Computed values

Calculations on vacancy-ordered double perovskite cesium hexachlorostannate(IV) (+1.6% uniaxial strain parallel to [001]) with MACE-MPA-0 (machine-learned potential) yield a total energy per atom referenced to zero strain of 0.445 meV/atom and an axial stress under uniaxial loading (tensile positive) of 0.245 GPa.
With PBE+D3(BJ), we obtain for the tungsten molybdenum selenide WMoSe4 (P21/m, no. 11) (-1.2% uniaxial strain parallel to [100]) a total energy per atom referenced to zero strain of 1.792 meV/atom and an axial stress under uniaxial loading (tensile positive) of -2.298 GPa.
Calculations on Cd2SSe (P3m1, no. 156) ((11-20) plane strained biaxially by +2.25%) with MACE-MPA-0+D3(BJ) (machine-learned potential) yield a total energy per atom referenced to zero strain of 5.714 meV/atom and an average in-plane normal stress (+ tensile, − compressive) of 1.548 GPa.
With PET-OMat-S (machine-learned potential), we obtain for the Y-Cr-Fe compound YCr5Fe7 (Imm2, no. 44) (+2% (001) biaxial strain, out-of-plane dimension fixed) a total energy per atom referenced to zero strain of 9.844 meV/atom and an average in-plane normal stress (+ tensile, − compressive) of 6.180 GPa.
With PET-MAD-S 1.6 (machine-learned potential), we obtain for GaAlAsSb (P3m1, no. 156) (+1.2% uniaxial strain parallel to [1-100]) a total energy per atom referenced to zero strain of 1.032 meV/atom and an axial stress under uniaxial loading (tensile positive) of 1.028 GPa.
Calculations on Mo2GaC MAX phase (P63/mmc) (-1.6% uniaxial strain along [1-100]) with PET-OMat-S (machine-learned potential) yield a total energy per atom referenced to zero strain of 2.303 meV/atom and an axial stress under uniaxial loading (tensile positive) of -3.477 GPa.
With PET-MAD-S 1.6+D3(BJ) (machine-learned potential), we obtain for the indium aluminum nitride In3AlN4 (C2/m, no. 12) (-1% uniaxial strain parallel to [010]) a total energy per atom referenced to zero strain of 1.076 meV/atom and an axial stress under uniaxial loading (tensile positive) of -3.158 GPa.
With PET-MAD-S 1.6 (machine-learned potential), we obtain for WC-type niobium mononitride (+2% (0001) biaxial strain, out-of-plane dimension fixed) a total energy per atom referenced to zero strain of 17.25 meV/atom and an average in-plane normal stress (+ tensile, − compressive) of 12.55 GPa.
Calculations on Hg2AsF (P-6m2, no. 187) ((0001) plane strained biaxially by +0.75%) with GGA-PBE (remark: doubtful) yield a total energy per atom referenced to zero strain of 0.773 meV/atom.
With GFN1-xTB (tight binding), we obtain for In8P3As5 (Pm, no. 6) ((001) plane strained biaxially by -1%) a total energy per atom referenced to zero strain of 1.595 meV/atom and an average in-plane normal stress (+ tensile, − compressive) of -0.938 GPa.
With Tersoff (force field), we obtain for GeSi7 (P-4m2) (-1% biaxial strain in the (001) plane) a total energy per atom referenced to zero strain of 1.819 meV/atom and an average in-plane normal stress (+ tensile, − compressive) of -1.444 GPa.
With PET-OMAD-S (machine-learned potential), we obtain for CsTlCl3 (Fm-3m) (+1% uniaxial strain along [111]) a total energy per atom referenced to zero strain of 0.060 meV/atom and an axial stress under uniaxial loading (tensile positive) of 0.044 GPa.
Calculations on Ta2W3CN4 (P-6m2, no. 187) ((11-20) plane strained biaxially by -1%) with PET-OMat-S (machine-learned potential) yield a total energy per atom referenced to zero strain of 4.472 meV/atom and an average in-plane normal stress (+ tensile, − compressive) of -6.756 GPa.
With MACE-MPA-0 (machine-learned potential), we obtain for KHg (P-1) (+3% biaxial strain in the (001) plane) a total energy per atom referenced to zero strain of 3.047 meV/atom and an average in-plane normal stress (+ tensile, − compressive) of 0.387 GPa.
Calculations on GeSiO4 (P21) (-1.5% biaxial strain in the (001) plane) with PET-OMat-S+D3(BJ) (machine-learned potential) yield a total energy per atom referenced to zero strain of 1.164 meV/atom and an average in-plane normal stress (+ tensile, − compressive) of -0.892 GPa.
Calculations on HfPtS2Se2 (P2/m, no. 10) (+3.38% shear deformation between [001] and [010]) with PBE+D3(BJ) yield a total energy per atom referenced to zero strain of 2.559 meV/atom and a τ_shear of 1.147 GPa.
Calculations on Zn3STe2 (Cm, no. 8) ((010) plane strained biaxially by +1.5%) with Stillinger-Weber (force field) yield a total energy per atom referenced to zero strain of 4.706 meV/atom and an average in-plane normal stress (+ tensile, − compressive) of 1.929 GPa.
Calculations on Ge3Si (P-3m1) (+0.8% uniaxial strain along [0001]) with GFN1-xTB (tight binding) yield a total energy per atom referenced to zero strain of 0.538 meV/atom and an axial stress under uniaxial loading (tensile positive) of 0.912 GPa.
Calculations on Ge5SiN8 (R-3m, no. 166) ((0001) plane strained biaxially by +1%) with PET-OMat-S+D3(BJ) (machine-learned potential) yield a total energy per atom referenced to zero strain of 3.611 meV/atom and an average in-plane normal stress (+ tensile, − compressive) of 5.710 GPa.
With DFT-LDA, we obtain for Cd2Zn3S3Se2 (R3m) (-1.5% uniaxial strain along [0001]) a total energy per atom referenced to zero strain of 1.481 meV/atom and an axial stress under uniaxial loading (tensile positive) of -1.398 GPa.
Calculations on the titanium carbide Ti8C5 (R-3m, no. 166) (+0.75% uniaxial strain parallel to [0001]) with GFN1-xTB (tight binding) yield a total energy per atom referenced to zero strain of 0.559 meV/atom and an axial stress under uniaxial loading (tensile positive) of 1.858 GPa.
With SevenNet-l3i5 (machine-learned potential), we obtain for HfNbZrTiO8 (I-4, no. 82) ((001) plane strained biaxially by +2.4%) a total energy per atom referenced to zero strain of 15.24 meV/atom and an average in-plane normal stress (+ tensile, − compressive) of 8.752 GPa.
With GGA-PBE, we obtain for the magnesium zinc oxide MgZnO2 (R-3m, no. 166) (+4.5% strain along [0001], no Poisson relaxation) a total energy per atom referenced to zero strain of 17.57 meV/atom and an axial stress under uniaxial loading (tensile positive) of 12.77 GPa.
With PET-OMat-S (machine-learned potential), we obtain for the titanium tantalum niobium carbide TiTa3NbC5 (R3m, no. 160) (-3% strain along [0001], no Poisson relaxation) a total energy per atom referenced to zero strain of 15.66 meV/atom and an axial stress under uniaxial loading (tensile positive) of -15.43 GPa.